{"compound": "calcium magnesium selenide CaMgSe2", "space_group": "R-3m, rhombohedral", "method": "PBEsol", "m_h* (harmonic average over directions) [m_0]": 0.385, "polycrystalline shear modulus in the Voigt-Reuss-Hill approximation [GPa]": 36.09, "Hill Young's modulus E_H [GPa]": 89.72, "elastic constant C11 [GPa]": 104.0, "elastic constant C12 [GPa]": 34.03}